aqueous-phase reaction between H2O and Al(OH)2(AsH2)(H2O) forming AsH3 and Al(OH)3(H2O), undissociated molecules at 1 mol/L in pure water, no explicit solvent; DLPNO-CCSD(T)/CBS//B3LYP-D4 plus ωB97M-V/SMD solvation (remark: checked against only a few measurements); change in Gibbs energy on reaction at 25 °C: -84.4 kJ mol⁻¹
aqueous-phase reaction between S(O)2(OH)(OOH) and SiH(OH)(GeH3)2 forming H2SO4 and SiH(OH)(GeH3)(OGeH3), undissociated molecules at 1 mol/L in pure water, no explicit solvent; PBE0-D3(BJ)/SMD//B3LYP-D4 (remark: checked against only a few measurements); change in Gibbs energy on reaction at 25 °C: -455.3 kJ mol⁻¹
aqueous reaction NH2OH + H16Si10 (SMILES [SiH2]1[SiH]2[SiH2][SiH]3[SiH2][SiH]1[SiH2][SiH]([SiH2]2)[SiH2]3) → H19NOSi10 (SMILES NO[SiH2][SiH]1[SiH2][SiH]2[SiH2][SiH2][SiH2][SiH]([SiH2]1)[SiH2]2), undissociated molecules at 1 mol/L in pure water, no explicit solvent; DLPNO-CCSD(T)/CBS//B3LYP-D4 plus ωB97M-V/SMD solvation (remark: checked against only a few measurements); change in Gibbs energy on reaction at 25 °C: -15.1 kJ mol⁻¹
aqueous reaction H3PO4 + Sc(OH)2(NHScF(OH)(H2O))(H2O) → ScF(OH)(OP(O)(OH)2)(H2O) + Sc(OH)2(NH2)(H2O), undissociated molecules at 1 mol/L in pure water, no explicit solvent; r2SCAN-D4/SMD//B3LYP-D4 (remark: checked against only a few measurements); change in Gibbs energy on reaction at 25 °C: -98.4 kJ mol⁻¹
aqueous-phase reaction between HF and Ti(OH)3(NHTiF3) forming TiF4 and Ti(OH)3(NH2), undissociated molecules at 1 mol/L in pure water, no explicit solvent; PBE0-D3(BJ)/SMD//B3LYP-D4 (remark: checked against only a few measurements; the continuum hydrates HF too weakly); change in Gibbs energy on reaction at 25 °C: -105.6 kJ mol⁻¹
reaction producing ScCl3(H2O) plus Sc(OH)3(H2O) from Sc(OH)2(OScCl2(H2O))(H2O) and HCl in aqueous medium, undissociated molecules at 1 mol/L in pure water, no explicit solvent; ωB97M-V/SMD//B3LYP-D4 (remark: checked against only a few measurements); change in Gibbs energy on reaction at 25 °C: -4.7 kJ mol⁻¹; ΔE_elec of reaction: 8.4 kJ mol⁻¹
aqueous-phase reaction between NH2OH and SiH(GeH3)3 forming SiH(GeH3)2(ONH2) and GeH4, undissociated molecules at 1 mol/L in pure water, no explicit solvent; r2SCAN-D4/SMD//B3LYP-D4 (remark: checked against only a few measurements); change in Gibbs energy on reaction at 25 °C: -38.0 kJ mol⁻¹
aqueous-phase reaction between H2O and Ti(OH)(OSiH3)3 forming SiH3(OH) and Ti(OH)2(OSiH3)2, undissociated molecules at 1 mol/L in pure water, no explicit solvent; ωB97M-V/SMD//B3LYP-D4 (remark: checked against only a few measurements); change in Gibbs energy on reaction at 25 °C: 12.1 kJ mol⁻¹; ΔE_elec of reaction: 27.4 kJ mol⁻¹
the aqueous reaction Si(NH2)3(OSi(OH)3) + H3PO4 → Si(OH)(NH2)3 + Si(OH)3(OP(O)(OH)2), undissociated molecules at 1 mol/L in pure water, no explicit solvent; DLPNO-CCSD(T)/CBS//B3LYP-D4 plus ωB97M-V/SMD solvation (remark: checked against only a few measurements); change in Gibbs energy on reaction at 25 °C: 12.0 kJ mol⁻¹
aqueous-phase reaction between H2O2 and SiF(OH)2(GeH3) forming H2O and SiF(OH)2(OGeH3), undissociated molecules at 1 mol/L in pure water, no explicit solvent; ωB97M-V/SMD//B3LYP-D4 (remark: checked against only a few measurements); change in Gibbs energy on reaction at 25 °C: -471.4 kJ mol⁻¹; ΔE_elec of reaction: -486.8 kJ mol⁻¹
the aqueous reaction H2O + In(OH)2(OInCl2(H2O))(H2O) → InCl2(OH)(H2O) + In(OH)3(H2O), undissociated molecules at 1 mol/L in pure water, no explicit solvent; PBE0-D3(BJ)/SMD//B3LYP-D4 (remark: checked against only a few measurements); change in Gibbs energy on reaction at 25 °C: 46.3 kJ mol⁻¹
aq. reaction yielding CH3CH2OH + Si(OH)3(OP(O)(OH)2) from Si(OH)3(OCH2CH3) + H3PO4, undissociated molecules at 1 mol/L in pure water, no explicit solvent; DLPNO-CCSD(T)/CBS//B3LYP-D4 plus ωB97M-V/SMD solvation (remark: checked against only a few measurements); change in Gibbs energy on reaction at 25 °C: -2.9 kJ mol⁻¹